DFT results

PtAl2 (platinum dialuminide), (110) thin film, approximately 8 Å thick, with In on the outermost Al sites / PBEsol / DOS near E_F (about ±0.2 eV) 0.457 states/eV per atom
L10 NiFe (P4/mmm), (101) surface, 12.3 Å film / PBE / DOS near E_F (about ±0.2 eV) 0.813 states/eV per atom / degree of spin polarisation around E_F -57.34 % / largest on-site spin moment 2.813 μB